Calculated properties

amorphous SiO2 with 4.1 OH per nm², reaction O-H* + O-TiI3* → (O)2TiI2* + HI (later ligand exchange; following O-H* + TiI4 → O-TiI3* + HI; the grafted Ti is bonded to one O and one OH of the surface), 1.45 nm² cell; transition-state theory on HSE06-D3(BJ)//r2SCAN+rVV10 (remark: r2SCAN+rVV10 missed its lab check on barriers; one patch of a glass that a learned potential made); log k (base 10, s⁻¹), 100 °C: 5.9; log k (base 10, s⁻¹), 200 °C: 7.2; log k (base 10, s⁻¹), 300 °C: 8.0; log k (base 10, s⁻¹), 400 °C: 8.6